Task: estimate the optB88-vdW//rev-vdW-DF2 result for the reaction MoO(NH3)Cl4* → MoO(HCl)(NH2)Cl3* on Mo/N-terminated β-Mo2N(001) (remark: this method puts whole depositions too far uphill).
Answer: reaction energy at infinite separation of the adsorbed species 1.63 eV

Q: What does r2SCAN+rVV10//rev-vdW-DF2 give for the reaction Ni(tmeda)Cl2* + Al(C2H5)3* → Ni(tmeda)Cl* + Al(C2H5)3Cl* on Al-terminated NiAl(100) (tmeda: tetramethylethylenediamine) (remark: this method puts whole depositions too far uphill)?
A: The reaction energy at infinite separation of the adsorbed species is -0.13 eV.

Task: estimate the RPBE//rev-vdW-DF2 result for dissociation of adsorbed CH$_{2}$OH into adsorbed CH$_{2}$ and OH on the (101) surface of θ-CuAl$_{2}$, Al/Cu-terminated (remark: not checked against measurements).
Answer: reaction energy at infinite separation of the adsorbed species -1.12 eV

Task: estimate the RPBE//rev-vdW-DF2 result for CH$_{3}$C(CH$_{2}$)OH* → CH$_{3}$C(CH$_{2}$)O* + H* on Pt(111) (remark: not checked against measurements).
Answer: reaction energy at infinite separation of the adsorbed species 0.06 eV

Q: What does RPBE//rev-vdW-DF2 give for the reaction Hf(CH3O)(MeCp)2(CH3)(NH3)* → Hf(CH3O)(MeCp)2(NH3)* + CH3* on Hf/N-terminated HfN(100) (remark: this method puts whole depositions too far uphill)?
A: The reaction energy at infinite separation of the adsorbed species is -0.33 eV.

Q: What does r2SCAN+rVV10//rev-vdW-DF2 give for the reaction CH3CH2CH2* → CH3CH2CH* + H* on Al-terminated D023-ZrAl3(110) (remark: not checked against measurements)?
A: The reaction energy at infinite separation of the adsorbed species is -0.16 eV.

Task: estimate the r2SCAN+rVV10 result for the reaction O-H* + O-ZnEt* → (O)2Zn* + C2H6 (later ligand exchange; following O-H* + ZnEt2 → O-ZnEt* + C2H6; the grafted Zn is bonded to two O and one OH of the surface) on hydroxylated monoclinic HfO$_{2}$(001) surface bearing 7.6 bridging OH per nm² (1.06 nm² cell) (remark: not checked against measurements).
Answer: ΔE$_{rxn}$ (to separated products) 1.24 eV and reaction energy to the infinitely separated products, at the most favorable site found 0.78 eV

Task: estimate the RPBE//rev-vdW-DF2 result for *CCCH$_{2}$O + *O → *CCCHO + *OH on Ir(100) (remark: not checked against measurements).
Answer: reaction energy at infinite separation of the adsorbed species -0.34 eV

Q: What does PBE0-D3(BJ) on r2SCAN+rVV10 geometries give for the reaction Si-Si + HCl → Si-Cl + H-Si of one molecule with one Si-Si bond in amorphous SiOₓ with x = 1.75 (modelled as Si40O70) (at one 2.35 Å bond picked for a low transition state, with the attacked Si bonded to 3 O and 1 Si, and the leaving Si to 3 O and 1 Si at angles of 102°, 103° and 132° to the bond) (remark: the same calculation in r2SCAN+rVV10 missed its lab check on reaction energies; the glass is a bond-switching model)?
A: The reaction energy relative to the gas-phase molecule and the pristine glass (negative = exothermic) is 0.21 eV.

Task: estimate the RPBE//rev-vdW-DF2 result for SiF$_{2}$N(CH$_{3}$)$_{2}$* dissociation into N(CH$_{3}$)$_{2}$* and SiF$_{2}$* on the Co/Si-terminated CoSi$_{2}$(110) surface (remark: not checked against measurements).
Answer: reaction energy at infinite separation of the adsorbed species 0.18 eV

Task: estimate the RPBE//r2SCAN+rVV10 result for the reaction O-InMe2* → O-In(CH2)* + CH4 (hydrogen transfer between ligands; following O-H* + InMe3 → O-InMe2* + CH4; the grafted In is bonded to one O and one OH of the surface) on hydroxylated α-cristobalite SiO$_{2}$(101) with 4.9 single silanols per nm² (1.63 nm² cell) (remark: not checked against measurements; other bonds change too).
Answer: energy of reaction to the separated products -0.37 eV

Task: estimate the r2SCAN+rVV10 result for the reaction Zr-O + HBr → Zr-Br + H-O of one molecule with one Zr-O bond in a-Zr$_{2}$Al$_{2}$O$_{7}$ (mean over 3 typical bonds) (remark: this method missed its lab check on reaction energies; a learned potential made the glass; the search is unsure in glasses with a metal; at some sites the attacked bond doesn't fully break).
Answer: reaction energy relative to the gas-phase molecule and the pristine glass (negative = exothermic) 2.89 eV

Q: What does HSE06-D3(BJ)//r2SCAN+rVV10 give for the reaction SiH3* + H* → SiH4(g) (recombinative desorption) at two neighbouring top atoms (In-SiH3 and In-H) on InN(0001) with H background coverage around the reaction site (H on three top atoms in four, 1.30 nm² cell) (remark: not checked against measurements)?
A: The energy of reaction to the separated products is 1.41 eV.

Task: estimate the r2SCAN+rVV10//rev-vdW-DF2 result for the surface reaction C$_{2}$H$_{2}$* → CHC* + H* over ZrSi$_{2}$(021), Si-terminated, axes c < a < b (remark: not checked against measurements).
Answer: reaction energy at infinite separation of the adsorbed species 0.22 eV

Task: estimate the rev-vdW-DF2 result for breakdown of RhCl(PF$_{3}$) already adsorbed on rhodium (100) into RhCl* and PF$_{3}$* (remark: this method puts whole depositions too far uphill).
Answer: reaction energy at infinite separation of the adsorbed species -0.11 eV

Task: estimate the optB88-vdW//rev-vdW-DF2 result for the N(CH$_{3}$)$_{2}$ elimination step Al(N(CH$_{3}$)$_{2}$)(Cp)* ⟶ Al(Cp)* + N(CH$_{3}$)$_{2}$* on a Ni$_{2}$Al$_{3}$(10-11) slab with Al termination (remark: this method puts whole depositions too far uphill).
Answer: reaction energy at infinite separation of the adsorbed species 0.07 eV

Task: estimate the RPBE//rev-vdW-DF2 result for Al(acac)(CH$_{3}$)* → Al(CH$_{3}$)* + acac* on Mo(111) (acac: acetylacetonate) (remark: this method puts whole depositions too far uphill).
Answer: reaction energy at infinite separation of the adsorbed species 0.21 eV

Task: estimate the r2SCAN+rVV10 result for the etch step *RuO + *F → RuOF(g) (the Ru is an adatom, and takes F from the terrace) on Ru(10-10) with 4.4 F/nm² on the terrace (0.92 nm² cell) (remark: not checked against measurements; r2SCAN+rVV10's magnetism here may be an artefact; the open-shell product is less sure).
Answer: net reaction energy after product desorption 5.48 eV, ΔE$_{des}$ of the gaseous product 5.51 eV and desorption energy of the gas-phase product from its most stable adsorbed configuration found 6.06 eV

Task: estimate the r2SCAN+rVV10 result for the reaction C=C + NH3 → C(NH2)-CH of one molecule with one C=C bond in a-C:H with a hydrogen content of 36 at.% (simulation cell C$_{96}$H$_{54}$) (at one 1.35 Å bond picked for a low transition state and for a low product, with the attacked C bonded to 1 H and 2 C, and the double bond's other C to 1 H and 2 C at angles of 118° and 126° to the bond) (remark: this method missed its lab check on reaction energies; the glass is a bond-switching model).
Answer: reaction energy relative to the gas-phase molecule and the pristine glass (negative = exothermic) -1.06 eV

Q: What does optB88-vdW//rev-vdW-DF2 give for CH$_{2}$NC* dissociation into CH$_{2}$* and CN* on the Ni/Si-terminated NiSi(111) surface (remark: not checked against measurements)?
A: The reaction energy at infinite separation of the adsorbed species is -0.32 eV.

Task: estimate the rev-vdW-DF2//r2SCAN+rVV10 result for the ligand transfer F* + BCl3 → Cl* + BFCl2, which hands Cl to a top Ga atom (originally bonded to 5 F; already with 1 Cl in place of as many F) on GaF$_{3}$(01-12) at its fivefold site (2.01 nm² cell) (remark: not checked against measurements; other bonds change too; the ligand ends on another atom).
Answer: energy of reaction between the separated reactants and the separated products -0.95 eV and ΔE$_{des}$ of the gaseous product -0.06 eV

Task: estimate the r2SCAN+rVV10//rev-vdW-DF2 result for Si$_{2}$H$_{6}$* → SiH$_{3}$SiH$_{2}$* + H* on O-precovered, Si-terminated tetragonal WSi$_{2}$(112) (12.9 O/nm²) (1.24 nm² cell) (remark: not checked against measurements; the surface itself rearranges; may include a further rebuilding of the surface).
Answer: reaction energy at infinite separation of the adsorbed species -0.30 eV

Q: What does optB88-vdW//rev-vdW-DF2 give for the Al(CH$_{3}$)$_{2}$–H bond-breaking step AlH(CH$_{3}$)$_{2}$* → Al(CH$_{3}$)$_{2}$* + H* on Al-terminated Al$_{3}$Ti(110) with 3.6 N(CH$_{3}$)$_{2}$ nm⁻² preadsorbed (1.4 nm² cell) (remark: this method puts whole depositions too far uphill; the layer rearranges into a higher form than its reference, and a lower one may exist; an adsorbed state may be short-lived; it may split as it lands)?
A: The reaction energy at infinite separation of the adsorbed species is -0.04 eV.

Task: estimate the r2SCAN+rVV10 result for the reaction In-O + HBr → In-Br + H-O of one molecule with one In-O bond in a-In$_{2}$O$_{3}$ (at one 2.24 Å bond picked for a low transition state, with the attacked In bonded to 5 O, and the leaving O to 4 In at angles of 97°, 101° and 135° to the bond) (remark: this method missed its lab check on reaction energies; a learned potential made the glass; other bonds change too; the search is unsure in glasses with a metal; the molecule falls apart with no barrier).
Answer: reaction energy relative to the gas-phase molecule and the pristine glass (negative = exothermic) 0.65 eV